With PBEsol on r2SCAN geometries, we obtain for Cr_i in amorphous Si$_{3}$N$_{4}$ (Fermi level at mid-gap) (remark: not checked against measurements; a learned potential made the glass; no lower charge was tried; the guest binds to a flaw of the glass in some cells) an energetically favored charge state of 0.00 e.
Calculations on interstitial H near the a-Al$_{2}$O$_{3}$/a-Si$_{3}$N$_{4}$ interface (2.3 Å into the amorphous Si3N4 from interface 2, bonded to 1 N at charge +1, bonded to 1 Al + 1 Si at charge -1) with HSE06 (remark: one site in one model; its depth differs with its charge; this method missed its lab check) yield a Fermi level above the amorphous Si$_{3}$N$_{4}$ VBM at which charge states +1 and -1 have equal formation energy of 1.97 eV, a (+1/-1) charge transition level below the CBM of amorphous Si$_{3}$N$_{4}$ of 2.48 eV, a Fermi level above the amorphous Al$_{2}$O$_{3}$ VBM at which charge states +1 and -1 have equal formation energy of 4.10 eV and a (+1/-1) charge transition level below the CBM of amorphous Al$_{2}$O$_{3}$ of 1.34 eV.
With binary-encounter-Bethe (BEB) theory on G0W0 levels//ωB97X-D3(BJ), we obtain for gaseous ZnEt (name: ethylzinc) (remark: not checked against measurements) an electron energy at the ionization cross section maximum of 73 eV.
With harmonic transition-state theory on rev-vdW-DF2, we obtain for the reaction between surface-bound AlF and H that leaves Al and HF adsorbed on the (100) plane of rhodium (remark: this method missed its lab check on barriers; no saddle was found on the path) a log₁₀(k$_{1}$/s⁻¹), forward step, per site with θ = 1 for each adsorbed reactant, T = 200 °C of -8.7, a log₁₀(k$_{1}$/s⁻¹), forward step, per site with θ = 1 for each adsorbed reactant, T = 300 °C of -4.5 and a log₁₀(k$_{1}$/s⁻¹), forward step, per site with θ = 1 for each adsorbed reactant, T = 400 °C of -1.6.
With HSE06, we obtain for wurtzite-type GaN with beryllium substituted on 25% and zirconium on 25% of the cation sites (stress-free, one quasi-random Ga24Be12Zr12N48 cell, single domain) (remark: not checked against measurements) an elastic constant C$_{11}$ of 247 GPa, an elastic constant C$_{12}$ of 121 GPa, an elastic constant C$_{13}$ of 110 GPa, an elastic constant C$_{33}$ of 252 GPa and an elastic constant C$_{44}$ of 87 GPa.
Calculations on v$_{\mathrm{N}}$–Si$_{\mathrm{Al}}$ in w-AlN (charge -3, spin 1/2, about Cs symmetry, nucleus: Al with 4 N at 1.81 to 1.93 Å, 3.24 Å from the atom with the most spin, mean of 2 alike) with HSE06 (remark: the isotropic part lacks core polarization) yield a smallest-magnitude principal value of the ²⁷Al hyperfine tensor of -4.16 MHz, an aluminum-27 A-tensor principal value ranked second by magnitude of -4.70 MHz and a largest-magnitude principal value of the ²⁷Al hyperfine tensor of -5.04 MHz.
Calculations on interstitial Zn at the Frank partial of vacancy type in Si (space group #227) (Burgers vector 1/3⟨111⟩, line along ⟨110⟩, fault plane (111), core structure: 5/7 ring, with every atom fourfold, one defect per 15.4 Å of line) with r²SCAN yield a shortest bond length of Zn at the dislocation core in the 0 charge state of 2.35 Å, a net atomic charge of Zn at the dislocation core from Löwdin population analysis, charge state 0 of 1.18 e, a separation between the most favourable binding site and the centre of the dislocation core in charge state 0 of 2.2 Å and a ΔV/V (Voronoi) of its most favorable site in the clean core (q = 0) of 3.7 %.
With PBEsol ΔSCF on r2SCAN+rVV10 geometries, we obtain for a C atom (bonded to 3 H and N; one of 6 alike) of intact adsorbed HfCp(NMe2)3 on bare Ge(100), with buckled dimers (p(2×2)) (coverage 0.78 per nm²) (remark: not checked against measurements; partly dissociated, with a bond stretched by over 18%) a ΔBE(C 1s) vs. C bonded to 3 H and 1 N in HfCp(NMe2)3(g) of -0.38 eV.
Calculations on Li$_{\mathrm{i}}$–N$_{\mathrm{O}}$ in low quartz (SiO$_{2}$) (charge +1, spin 1/2, about C1 symmetry, nucleus: Si with 3 O at 1.60 to 1.61 Å and 1 N at 1.73 Å, 1.73 Å from the atom with the most spin) with HSE06 (remark: the isotropic part lacks core polarization) yield an isotropic ²⁹Si hyperfine parameter A$_{iso}$ of 34.6 MHz and a ²⁹Si dipolar hyperfine coupling T (A∥ = a$_{iso}$ + 2T) of -0.58 MHz.
With r²SCAN, we obtain for an In atom (bonded to 6 O at 2.07 to 2.28 Å) in non-crystalline In–Ga–Zn oxide with [In]:[Ga]:[Zn] = 2:1:2 (defect-free, quenched sample 7) (remark: such values missed their lab check, which had only other elements; a learned potential made the glass) a ¹¹⁵In C_Q of -171 MHz and an EFG tensor asymmetry of 0.16.
With DD-PBE0, we obtain for Cl on O's site in amorphous Ga-Zn oxide (Ga:Zn = 5:1) (at an O site originally bonded to Ga at 1.86 Å, Ga at 1.86 Å, Ga at 1.95 Å) (remark: a learned potential made the glass; not checked against measurements; one site in one model; one of its charges may have a lower form; the ion has left its site, so it's more like an interstitial near a neutral vacancy; includes a lasting rearrangement of the glass) an E$_{c}$ − ε(+/-) of 0.52 eV.
With PBEsol on HSE06 geometries, we obtain for Cl on O's site next to interstitial O in monoclinic ZrO2 (space group P21/c) (charge -2, spin 1/2, on the O site with 3 Zr at a mean 2.09 Å, about C1 symmetry, nucleus: Zr with 7 O at 2.05 to 2.21 Å, 3.38 Å from the atom with the most spin) (remark: hardly checked against measurements for such a metal; the orbital term is left out, and may be large; the isotropic part lacks core polarization) a ⁹¹Zr anisotropic hyperfine coupling constant b (A∥ = a + 2b) of 0.87 MHz.
With GGA-PBEsol, we obtain for antipolar orthorhombic (Pbca) Hf0.5Zr0.5O2 with Sc on 6.25% of the cation sites and W on 3.12% of the cation sites (stress-free, one quasi-random Zr15Hf14Sc2WO64 cell) (remark: not checked against measurements) an energy above the polar orthorhombic phase (Pca2_1) of -11.5 meV per formula unit.
Calculations on chlorine-doped c-SrTiO$_{3}$ (Pm-3m) (Cl on 4.17% of O sites, 2.1×10²¹ Cl atoms per cm³) (periodic array of neutral dopants, at the undoped r2SCAN lattice, no spin-orbit coupling) with HSE06 on r2SCAN geometries (remark: not checked against measurements; forms that distort the whole host were lower; the Fermi level is uncertain) yield an E$_{F}$ relative to the CB edge of 0.227 eV.
Calculations on an In atom (bonded to 6 O; 2.72 Å from the defect) at interstitial H (charge -1; as a hydroxyl; nearest metals Zn at 2.5 Å, Zn at 2.6 Å, In at 2.7 Å, In at 2.7 Å and In at 2.8 Å) in amorphous indium-zinc oxide (5:1 In:Zn) with r²SCAN (remark: such values missed their lab check, which had only other elements; a learned potential made the glass; it may ionize in a larger cell; metals trap two of the electrons, and in HSE06 such forms are almost never as stable as charge +1) yield a ¹¹⁵In C_Q of 144 MHz and an EFG tensor asymmetry of 0.69.
With r²SCAN, we obtain for interstitial O in amorphous In-Ga-Zn oxide (In:Ga:Zn = 2:1:1) (at a site where it rests at charge 0 as a peroxide ion, with O bonded to Ga at 2.05 Å, In at 2.49 Å, In at 2.60 Å, and O bonded to In at 2.15 Å, In at 2.21 Å) (remark: a learned potential made the glass; not checked against measurements, and a related check on crystals missed; a single hole may be bound too weakly; one site in one model; includes a lasting rearrangement of the glass; a lower form of another sort isn't counted) an effective electron correlation energy (U) of -0.95 eV.
With LAK on r2SCAN geometries, we obtain for a Ga atom (bonded to 5 O; 3.30 Å from the defect) at interstitial H (charge -1; as H on metal; nearest metals Zn at 1.7 Å, Ga at 1.7 Å, Ga at 3.2 Å, Ga at 3.3 Å and Ga at 3.4 Å) in amorphous gallium-zinc oxide (2:1 Ga:Zn) (remark: such values missed their lab check; a learned potential made the glass; usually not the lowest form at this charge; includes a lasting rearrangement of the glass) a nuclear quadrupole coupling constant C_Q of ⁷¹Ga of 14.8 MHz.
With PBE0-D3(BJ)/SMD//B3LYP-D4, we obtain for Si-Si bond cleavage in Si(SiH$_{3}$)(OH)$_{2}$-SiH$_{3}$ (a cluster model of silicon) by F⁻ in aqueous solution (6 further explicit waters, etchant at 1 mol/L, associative path) (remark: this method missed its lab check; the change with temperature is unreliable) a log10(k$_{Eyring}$/s⁻¹) per bond at 80 °C with 1 mol/L etchant of 5.5.
Calculations on the reaction O-ZnEt* + O → O-ZnO* + Et (ligand's substitution by a radical; following O-H* + ZnEt2 → O-ZnEt* + C2H6; the grafted Zn is bonded to one O and one OH of the surface) on hydroxylated wurtzite ZnO(0001) (5.6 bridging OH nm⁻²) (1.08 nm² cell) with HSE06-D3(BJ)//r2SCAN+rVV10 (remark: not checked against measurements; charge probably enters the slab's conduction band, so it's sensitive to the k-mesh and method; its electronic state is in doubt; the polar slab has an unscreened field; the surface has already gained unpaired spins) yield an E$_{ads}$ before reaction (negative = bound) of -0.80 eV.
Calculations on the etch step (*GeCl)(*Si)2SiCl + Cl(g) → (*Si)2SiCl2 + *GeCl• (Cl• breaking the Si-Ge dimer bond, from the Si side) on Si$_{0.5}$Ge$_{0.5}$(100)-(2×1), with one Cl on each dimer atom (at a site where one Si atom starts bonded to Cl at 2.05, Si at 2.35, Si at 2.36, Ge at 2.47 Å, 1.22 nm² cell) with r2SCAN+rVV10 (remark: not checked against measurements; one random arrangement of the alloy; without the halogen atom's spin-orbit coupling) yield an E$_{ads}$ before reaction (negative = bound) of -0.25 eV and a ΔE$_{rxn}$ (separated reactants → product) of -1.92 eV.
With GGA-PBEsol, we obtain for the band of the O-H stretch of weakly hydrogen-bonded OH bonded to two Zn (one mode per cell) at the reacting site after the step O-AlCl2* + H2O → O-AlCl(OH)* + HCl (earlier: AlCl3 monomer binds at O-H and loses Cl as HCl) on amorphous InGaZnO4 with 6.9 OH per nm² (1.2 nm² cell) (remark: not checked against measurements; one small patch, and a learned potential made the glass; the product may have lower forms) an IR intensity per cell from the dynamic dipole normal to the surface of 16 km/mol.
Calculations on CH3 adsorbed on Al-terminated θ-CuAl2(001) precovered with 2.2 dmap per nm² (1.83 nm² cell, dmap: 1-dimethylamino-2-propoxide) with RPBE//rev-vdW-DF2 (remark: the same calculation in rev-vdW-DF2 missed its lab check on clean surfaces; the surface itself rearranges; the clean surface's cell may differ in width) yield a shift in adsorption energy vs. the clean surface (positive if weaker) of 0.43 eV.
Calculations on Y$_{\mathrm{Zr}}$–Al$_{\mathrm{Hf}}$ in ordered Hf$_{0.5}$Zr$_{0.5}$O$_{2}$ (space group #7) (polar orthorhombic phase, Hf and Zr in alternate (001) planes, charge -1, spin 1/2, about C1 symmetry, nucleus: Hf with 7 O at 2.03 to 2.28 Å, 4.63 Å from the atom with the most spin) with PBEsol on HSE06 geometries (remark: this charge is never the stable one) yield an integrated spin magnetization in the atom's Voronoi volume of 0.001 electrons.
Calculations on the first transition state in the aqueous cleavage of the Si-O bond of Si(OH)3-OH by HF2⁻ (4 further explicit waters, etchant at 1 mol/L, associative path; at this point: Si-F forms and H transfer) with ωB97M-V/SMD//B3LYP-D4 yield a Si-O WBO (bond to leaving group) of 0.71, an IAO partial charge of the central Si of 1.91 e, an IAO atomic charge on the departing O atom of -0.89 e and a Wiberg bond index of the forming Si–F bond of 0.22.